Compound & Case & Theory & Remark & Result \\
\hline
non-crystalline InGaZnO$_4$ & O atom (bonded to 2 In and 2 Zn at 1.95 to 2.28 Å), pristine, quenched model 2 & DFT (r2SCAN) & such values missed their lab check; a learned potential made the glass & quadrupole coupling C_Q of ¹⁷O -2.77 MHz; field-gradient asymmetry η 0.72 \\
non-crystalline In$_2$O$_3$ & O atom (bonded to 3 In; 2.70 Å from the defect) at interstitial H (charge +1; as a hydroxyl; nearest metals In at 2.6 Å, In at 2.6 Å, In at 2.9 Å, In at 3.0 Å and In at 3.2 Å) & LAK on r²SCAN geometries & such values missed their lab check; a learned potential made the glass & quadrupole coupling C_Q of ¹⁷O 4.03 MHz \\
amorphous 2:2:1 indium-gallium-zinc oxide & O atom (bonded to 1 In, 1 Ga and 1 Zn; 2.03 Å from the defect) at interstitial H (charge -1; as a hydroxyl; nearest metals Zn at 2.5 Å, In at 2.7 Å, Zn at 2.7 Å, In at 3.0 Å and Ga at 3.1 Å) & DFT (r2SCAN) & such values missed their lab check; a learned potential made the glass; metals trap two of the electrons, and in HSE06 such forms are almost never as stable as charge +1 & quadrupole coupling C_Q of ¹⁷O 4.34 MHz; field-gradient asymmetry η 0.36 \\
a-In-Zn-O (cation ratio In:Zn = 1:1) & O atom (bonded to 2 In and 2 Zn at 1.91 to 2.28 Å), pristine, quenched model 2 & LAK on r²SCAN geometries & such values missed their lab check; a learned potential made the glass & quadrupole coupling C_Q of ¹⁷O -2.50 MHz \\
amorphous In-Ga-Zn oxide (In:Ga:Zn = 1:2:1) & O atom (bonded to 2 Ga and 1 Zn at 1.84 to 1.98 Å), defect-free, quenched sample 4 & LAK on r²SCAN geometries & such values missed their lab check; a learned potential made the glass & quadrupole coupling C_Q of ¹⁷O 5.00 MHz \\
a-Ga-Zn-O (cation ratio Ga:Zn = 1:5) & O atom (bonded to 1 Ga and 2 Zn at 1.82 to 1.97 Å) (the lower in coupling of 2 such), pristine, quenched model 1 & DFT (r2SCAN) & such values missed their lab check; a learned potential made the glass & quadrupole coupling C_Q of ¹⁷O 5.25 MHz; field-gradient asymmetry η 0.44 \\
amorphous 2:1:3 indium-gallium-zinc oxide & O atom (bonded to 1 In, 1 Ga and 2 Zn; 3.00 Å from the defect) at an O vacancy (charge 0; the missing O was bonded to 2 In, 1 Ga and 1 Zn; nearest metals Ga at 1.7 Å, In at 2.1 Å, In at 2.4 Å, Zn at 2.7 Å and Zn at 2.9 Å) & HSE06 on r²SCAN geometries & such values missed their lab check; a learned potential made the glass; it may ionize in a larger cell & quadrupole coupling C_Q of ¹⁷O -1.78 MHz \\
amorphous 4:2:3 indium-gallium-zinc oxide & O atom (bonded to 1 In, 1 Ga and 2 Zn at 1.86 to 2.24 Å), pristine, quenched model 2 & r²SCAN with semicore states & such values missed their lab check; a learned potential made the glass & quadrupole coupling C_Q of ¹⁷O 3.60 MHz \\
amorphous 1:3:2 indium-gallium-zinc oxide & O atom (bonded to 1 In, 2 Ga and 1 Zn at 1.93 to 2.21 Å), pristine, quenched model 3 & LAK on r²SCAN geometries & such values missed their lab check; a learned potential made the glass; the sign means little, as η is near 1 & quadrupole coupling C_Q of ¹⁷O -2.53 MHz \\
amorphous In-Ga-Zn oxide (In:Ga:Zn = 3:2:1) & O atom (bonded to 1 In and 2 Ga; 2.73 Å from the defect) at interstitial H (charge +1; as a hydroxyl; nearest metals In at 2.5 Å, In at 2.7 Å, In at 2.7 Å, In at 2.9 Å and Ga at 2.9 Å) & LAK on r²SCAN geometries & such values missed their lab check; a learned potential made the glass & quadrupole coupling C_Q of ¹⁷O 5.07 MHz \\
amorphous In-Ga-Zn oxide (In:Ga:Zn = 1:1:4) & O atom (bonded to 1 Ga and 3 Zn at 1.87 to 2.06 Å), defect-free, quenched sample 2 & r²SCAN with semicore states & such values missed their lab check; a learned potential made the glass & quadrupole coupling C_Q of ¹⁷O -2.79 MHz \\
amorphous 2:3:1 indium-gallium-zinc oxide & O atom (bonded to 2 In and 1 Ga at 1.86 to 2.12 Å), pristine, quenched model 2 & DFT (r2SCAN) & such values missed their lab check; a learned potential made the glass & quadrupole coupling C_Q of ¹⁷O 5.20 MHz; field-gradient asymmetry η 0.73 \\
a-In-Ga-O (cation ratio In:Ga = 1:1) & O atom (bonded to 3 In; to 4 In and 1 Ga without the defect; 3.12 Å from the defect) at interstitial H (charge +1; as a hydroxyl; nearest metals Ga at 2.4 Å, In at 2.7 Å, Ga at 3.0 Å, Ga at 3.0 Å and In at 3.1 Å) & HSE06 on r²SCAN geometries & such values missed their lab check; a learned potential made the glass & quadrupole coupling C_Q of ¹⁷O 5.78 MHz \\
amorphous 1:1:2 indium-gallium-zinc oxide & O atom (bonded to 3 In and 1 Zn; to 2 In and 2 Zn without the defect; 2.08 Å from the defect) at an O vacancy holding one H (charge -1; as H on metal; the missing O was bonded to 1 In, 1 Ga and 2 Zn; nearest metals Zn at 2.0 Å, Ga at 2.0 Å, In at 2.1 Å, Zn at 2.3 Å and Zn at 3.4 Å) & HSE06 on r²SCAN geometries & such values missed their lab check; a learned potential made the glass; it may ionize in a larger cell; metals trap two of the electrons, and in HSE06 such forms are almost never as stable as charge +1 & quadrupole coupling C_Q of ¹⁷O 1.62 MHz \\
a-In-Ga-O (cation ratio In:Ga = 3:1) & O atom (bonded to 4 In; 2.78 Å from the defect) at interstitial H (charge -1; as a hydroxyl; nearest metals In at 2.6 Å, In at 2.8 Å, In at 2.8 Å, In at 2.9 Å and Ga at 3.0 Å) & HSE06 on r²SCAN geometries & such values missed their lab check; a learned potential made the glass; the structure isn't a minimum in HSE06; it may ionize in a larger cell; metals trap two of the electrons, and in HSE06 such forms are almost never as stable as charge +1; includes a lasting rearrangement of the glass & quadrupole coupling C_Q of ¹⁷O 2.44 MHz \\
amorphous 3:1:2 indium-gallium-zinc oxide & O atom (bonded to 2 In, 1 Ga and 1 Zn; 2.34 Å from the defect) at an O vacancy holding one H (charge +1; as H on metal; the missing O was bonded to 2 In, 1 Ga and 1 Zn; nearest metals Zn at 2.0 Å, In at 2.1 Å, Ga at 2.3 Å, In at 2.5 Å and Zn at 3.2 Å) & DFT (r2SCAN) & such values missed their lab check; a learned potential made the glass & quadrupole coupling C_Q of ¹⁷O 2.34 MHz; field-gradient asymmetry η 0.59 \\